Calculated properties

Compound	Theory	Remark	Dissociation energy at 0 K [eV]
gas-phase dissociation RuMeCl2⁺ → RuCl2 + CH3⁺	ωB97M-V//ωB97X-D3(BJ)	not checked against measurements; a ground state's spin is unsure	2.36
gas-phase dissociation Ga(O)Me⁺ → GaO + CH3⁺	ωB97M-V//ωB97X-D3(BJ)	not checked against measurements	3.46